Task: estimate the mBEEF result for La6Pd9Au3Si2Sb10 [P2] (dopants far apart) (remark: doubtful: it includes the strain energy of another functional's geometry).
Answer: pair interaction energy E_int (negative values indicate attraction) -0.220 eV

Q: What does HISS give for Cd4Zn3SeS6 [C2] (dopants far apart) (remark: doubtful: it includes the strain energy of another functional's geometry)?
A: The pair interaction energy E_int (negative values indicate attraction) is -0.014 eV.

Task: estimate the DFT-r2SCAN result for Tl5HgNb2S8 [I-4m2] (far pair).
Answer: pair interaction energy E_int (negative values indicate attraction) -0.679 eV

Q: What does DFT-r2SCAN give for Zr7TaHg8 [C2/m] (dopants far apart) (remark: doubtful: the cell, or its vacuum, may be too small for this result)?
A: The pair interaction energy E_int (negative values indicate attraction) is -0.027 eV.

Q: What does MACE-MPA-0 (machine-learned potential) give for HfZr5Al6 [C2/m] (middle dopant–dopant configuration)?
A: The pair interaction energy E_int (negative values indicate attraction) is 0.005 eV.

Q: What does DFT-HSE06 give for La6In2Au10Ag3Ga9 [P2] (dopants far apart) (remark: doubtful: it includes the strain energy of another functional's geometry)?
A: The pair interaction energy E_int (negative values indicate attraction) is 0.157 eV.

Task: estimate the SevenNet-0 (machine-learned potential) result for Ag5SnP2Se8 [P1] (middle dopant–dopant configuration).
Answer: pair interaction energy E_int (negative values indicate attraction) 0.094 eV

Task: estimate the r²SCAN+SOC result for W4Sn2TeS7Se4 [P1] (two dopants in close proximity) (remark: doubtful: it includes the strain energy of another functional's geometry).
Answer: pair interaction energy E_int (negative values indicate attraction) 0.418 eV

Q: What does DFT-r2SCAN give for Ta8CaPd7 [Cm] (middle dopant–dopant configuration)?
A: The pair interaction energy E_int (negative values indicate attraction) is -0.361 eV.

Q: What does DFT-HSE06 give for ZrRu17 [C2/m] (two dopants in close proximity) (remark: doubtful: it includes the strain energy of another functional's geometry)?
A: The pair interaction energy E_int (negative values indicate attraction) is 0.329 eV.

Task: estimate the DFT-r2SCAN result for W2Ni5Pt [P-4m2] (dopants far apart).
Answer: pair interaction energy E_int (negative values indicate attraction) 0.027 eV

Q: What does PET-OMAD-S (machine-learned potential) give for Ir8SiO15 [P1] (far pair)?
A: The pair interaction energy E_int (negative values indicate attraction) is -0.442 eV.

Task: estimate the SG4 result for Ta7Nb7V7C12P2 [R3] (dopants far apart) (remark: doubtful: it includes the strain energy of another functional's geometry).
Answer: pair interaction energy E_int (negative values indicate attraction) -0.610 eV

Task: estimate the DFT-PBEsol result for NaSc7C6 [P1] (two dopants in close proximity) (remark: doubtful).
Answer: pair interaction energy E_int (negative values indicate attraction) 0.338 eV

Task: estimate the r²SCAN+rVV10 result for Ba3Mn3Zn3Se8S [Cm] (far pair) (remark: not the ground state; doubtful: it includes the strain energy of another functional's geometry).
Answer: pair interaction energy E_int (negative values indicate attraction) -0.133 eV

Q: What does SevenNet-l3i5 (machine-learned potential) give for Pd4CrCu11 [Amm2] (two dopants in close proximity)?
A: The pair interaction energy E_int (negative values indicate attraction) is 0.054 eV.

Q: What does r²SCAN+SOC give for Sc2PdPt8Bi [Cm] (two dopants in close proximity) (remark: doubtful: it includes the strain energy of another functional's geometry)?
A: The pair interaction energy E_int (negative values indicate attraction) is -0.305 eV.

Q: What does MACE-MPA-0 (machine-learned potential) give for Cd2Al7GeAs8S2 [R3m] (middle pair) (remark: doubtful: a label or description may not fit the structure that was computed)?
A: The pair interaction energy E_int (negative values indicate attraction) is 0.346 eV.

Task: estimate the DFT-r2SCAN result for Rb4Sn2Te9I [Cm] (middle pair) (remark: doubtful).
Answer: pair interaction energy E_int (negative values indicate attraction) -0.232 eV

Q: What does DFT (LDA) give for Zn4NiP7 [P1] (dopants far apart) (remark: doubtful: it includes the strain energy of another functional's geometry)?
A: The pair interaction energy E_int (negative values indicate attraction) is -1.328 eV.

Q: What does HISS give for YSc6Se7S [P1] (two dopants in close proximity) (remark: doubtful: it includes the strain energy of another functional's geometry)?
A: The pair interaction energy E_int (negative values indicate attraction) is 0.424 eV.

Task: estimate the PET-MAD-S 1.6 (machine-learned potential) result for Sc4B7C [Cmmm] (two dopants in close proximity).
Answer: pair interaction energy E_int (negative values indicate attraction) 0.649 eV

Task: estimate the SCAN+rVV10 result for Fe3Nb3SO11 [P1] (dopants far apart) (remark: not the ground state; doubtful: it includes the strain energy of another functional's geometry).
Answer: pair interaction energy E_int (negative values indicate attraction) -0.601 eV

Task: estimate the DFT-HSE06 result for RuSi7Ge8 [P-4m2] (dopants far apart) (remark: doubtful: it includes the strain energy of another functional's geometry).
Answer: pair interaction energy E_int (negative values indicate attraction) 0.106 eV